r2SCAN-D4//ωB97X-D3(BJ) predicts that the gas-phase dissociation Rh(EtCp)(C2H4) → Rh(C2H4) + EtCp (remark: not checked against measurements) has a bond strength (BDE, 0 K) of 3.29 eV.
PBE0-D3(BJ)//ωB97X-D3(BJ) gives SiF2(NiPr2)(g) dissociating to SiF2(g) and NiPr2(g) (remark: not checked against measurements) a bond strength (BDE, 0 K) of 2.07 eV.
B2GP-PLYP-D3(BJ)//ωB97X-D3(BJ) predicts that the gas-phase dissociation TeCl(OEt) → TeCl + OEt (remark: not checked against measurements; a structure keeps a stray imaginary mode) has a bond strength (BDE, 0 K) of 2.25 eV.
r2SCAN-D4//ωB97X-D3(BJ) predicts that the gas-phase dissociation Mo(NH2)3 → Mo(NH2)2 + NH2 (remark: not checked against measurements) has a bond strength (BDE, 0 K) of 3.45 eV.
PBE0-D3(BJ)//ωB97X-D3(BJ) gives RhCl(NH2) → Rh(NH2) + Cl (gas phase) (remark: not checked against measurements; a ground state's spin is unsure) a bond strength (BDE, 0 K) of 3.44 eV.
PBE0-D3(BJ)//ωB97X-D3(BJ) gives HfHCl2 → HfCl2 + H (gas phase) (remark: not checked against measurements) a bond strength (BDE, 0 K) of 3.01 eV.
B2GP-PLYP-D3(BJ)//ωB97X-D3(BJ) gives the gas-phase dissociation AcOEt → CH3C(O)OCH2 + CH3 (parent molecule: ethyl acetate) (remark: not checked against measurements; a structure keeps a stray imaginary mode) a bond strength (BDE, 0 K) of 3.69 eV.
PBE0-D3(BJ)//ωB97X-D3(BJ) predicts that HfF3(NH3) → HfF2(NH3) + F (gas phase) (remark: not checked against measurements; the spin-orbit correction may lower a closed shell slightly too much) has a bond strength (BDE, 0 K) of 6.70 eV.
PBE0-D3(BJ)//ωB97X-D3(BJ) predicts that SiHFCl2 → SiHFCl + Cl (gas phase) (remark: not checked against measurements) has a bond strength (BDE, 0 K) of 4.76 eV.
ωB97M-V//ωB97X-D3(BJ) predicts that the gas-phase dissociation MoO2Cl2(py) → MoOCl2(py) + O (py: pyridine) (remark: not checked against measurements; a ground state's spin is unsure) has a bond strength (BDE, 0 K) of 5.20 eV.
PBE0-D3(BJ)//ωB97X-D3(BJ) gives WBr6 → WBr5 + Br (gas phase) (remark: not checked against measurements) a bond strength (BDE, 0 K) of 1.45 eV.
ωB97M-V//ωB97X-D3(BJ) gives CH3CF2CH3 → CH3CF2CH2 + H (gas phase) (parent molecule: 2,2-difluoropropane) (remark: not checked against measurements) a bond strength (BDE, 0 K) of 4.44 eV.
CCSD(T)//ωB97X-D3(BJ) predicts that the gas-phase dissociation AlFI2 → AlI2 + F (remark: not checked against measurements) has a bond strength (BDE, 0 K) of 6.51 eV.
r2SCAN-D4//ωB97X-D3(BJ) gives the gas-phase dissociation Zn(nBu) → Zn + nBu (remark: not checked against measurements) a bond strength (BDE, 0 K) of 0.51 eV.
B2GP-PLYP-D3(BJ)//ωB97X-D3(BJ) predicts that the gas-phase dissociation ZnMe(CH2tBu) → ZnMe + CH2tBu (remark: not checked against measurements) has a bond strength (BDE, 0 K) of 2.97 eV.
r2SCAN-D4//ωB97X-D3(BJ) predicts that WH2Cl3 → WH2Cl2 + Cl (gas phase) (remark: not checked against measurements; a structure keeps a stray imaginary mode) has a bond strength (BDE, 0 K) of 3.69 eV.
ωB97M-V//ωB97X-D3(BJ) predicts that Be(OH)2(g) dissociating to Be(OH)(g) and OH(g) (remark: not checked against measurements) has a bond strength (BDE, 0 K) of 5.96 eV.
r2SCAN-D4//ωB97X-D3(BJ) gives Co(CO)(NO)(PF3)(g) dissociating to Co(CO)(NO)(g) and PF3(g) (remark: not checked against measurements) a bond strength (BDE, 0 K) of 1.66 eV.
B2GP-PLYP-D3(BJ)//ωB97X-D3(BJ) predicts that the gas-phase dissociation AlCl2(dmae) → AlCl(dmae) + Cl (dmae: 2-dimethylaminoethoxo) (remark: not checked against measurements) has a bond strength (BDE, 0 K) of 5.38 eV.
ωB97M-V//ωB97X-D3(BJ) predicts that the gas-phase dissociation Ni(CO)2(SMe2) → Ni(CO)(SMe2) + CO (remark: not checked against measurements) has a bond strength (BDE, 0 K) of 1.30 eV.
B2GP-PLYP-D3(BJ)//ωB97X-D3(BJ) gives WO(OH)(g) dissociating to WO(g) and OH(g) (remark: not checked against measurements; a ground state's spin is unsure) a bond strength (BDE, 0 K) of 4.82 eV.
r2SCAN-D4//ωB97X-D3(BJ) gives the gas-phase dissociation AlCl3(PMe3) → AlCl3 + PMe3 (remark: not checked against measurements) a bond strength (BDE, 0 K) of 1.63 eV.
r2SCAN-D4//ωB97X-D3(BJ) gives AlCl(OH2) → Al(OH2) + Cl (gas phase) (remark: not checked against measurements; a structure keeps a stray imaginary mode) a bond strength (BDE, 0 K) of 5.12 eV.
PBE0-D3(BJ)//ωB97X-D3(BJ) gives the gas-phase dissociation Ti(MeCp)F3 → TiF3 + MeCp (remark: not checked against measurements) a bond strength (BDE, 0 K) of 3.06 eV.
PBE0-D3(BJ)//ωB97X-D3(BJ) predicts that SiHCl2Br → SiHCl2 + Br (gas phase) (remark: not checked against measurements) has a bond strength (BDE, 0 K) of 3.89 eV.
ωB97M-V//ωB97X-D3(BJ) gives the gas-phase dissociation RhCp(CO)(py) → RhCp(py) + CO (py: pyridine) (remark: not checked against measurements) a bond strength (BDE, 0 K) of 1.25 eV.
r2SCAN-D4//ωB97X-D3(BJ) gives BCl2(NSi2H6) → BCl(NSi2H6) + Cl (gas phase) (remark: not checked against measurements) a bond strength (BDE, 0 K) of 4.97 eV.
B2GP-PLYP-D3(BJ)//ωB97X-D3(BJ) gives MoF5(NCO) → MoF4(NCO) + F (gas phase) (remark: not checked against measurements) a bond strength (BDE, 0 K) of 3.69 eV.
r2SCAN-D4//ωB97X-D3(BJ) gives the gas-phase dissociation ReBr → Re + Br (remark: not checked against measurements; includes a large, rough spin-orbit shift; a ground state's spin is unsure) a bond strength (BDE, 0 K) of 3.16 eV.
r2SCAN-D4//ωB97X-D3(BJ) gives the gas-phase dissociation BH3(NH3) → BH3 + NH3 (remark: not checked against measurements) a bond strength (BDE, 0 K) of 1.24 eV.
r2SCAN-D4//ωB97X-D3(BJ) gives InBr3(CO)(g) dissociating to InBr3(g) and CO(g) (remark: not checked against measurements) a bond strength (BDE, 0 K) of 0.32 eV.
ωB97M-V//ωB97X-D3(BJ) predicts that MnI(CO) → Mn(CO) + I (gas phase) (remark: not checked against measurements; a ligand is only loosely held, with no true bond) has a bond strength (BDE, 0 K) of 2.60 eV.